DFT results

At the DFT (PBEsol) level, CuAg3Cd2Ge2Te8 (space group C2) shows an alloy formation enthalpy from the I-42m parent compounds Cu2CdGeTe4 and Ag2CdGeTe4 of 1.537 meV per atom.

According to TM, CuAgCdGeTe4 (space group C2) (remark: doubtful: it includes the strain energy of another functional's geometry) has an alloy formation enthalpy from the I-42m parent compounds Cu2CdGeTe4 and Ag2CdGeTe4 of -1.499 meV per atom.

At the ωB97X level, Cu3AgCd2Ge2Te8 (space group C2) (remark: doubtful: it includes the strain energy of another functional's geometry) shows an alloy formation enthalpy from the I-42m parent compounds Cu2CdGeTe4 and Ag2CdGeTe4 of 3.362 meV per atom.